According to PBE0-D3(BJ)/SMD//B3LYP-D4, the aqueous cleavage of the Si-N bond of Si(NH2)2F-NHSiH3 (a cluster model of silicon nitride) by HF (2 further explicit waters, etchant at 1 mol/L, associative path) (remark: this method missed its lab check) has a ΔG for forming the fourth intermediate, an adduct, from the isolated reactants at 25 °C of -39.4 kJ/mol and a Gibbs energy ΔG of the post-reactive complex relative to the reactants at infinite separation (25 °C) of -97.7 kJ/mol.

At the LC-ωPBE-D3(BJ)/SMD//B3LYP-D4 level, the silicon nitride wet-etch step in which H2O cleaves the Si-N bond of the model cluster Si(NH₂)₂(OH)-NHSiH₃ in aqueous solution (3 additional explicit water molecules, pure water, associative mechanism) (remark: this method missed its lab check) shows a ΔG for forming the fourth intermediate, an adduct, from the isolated reactants at 25 °C of 10.8 kJ/mol, a relative Gibbs energy of transition state 5 (Si–N scission, 25 °C, separated reactants = 0) of 18.7 kJ/mol and a Gibbs energy ΔG of the post-reactive complex relative to the reactants at infinite separation (25 °C) of -40.3 kJ/mol.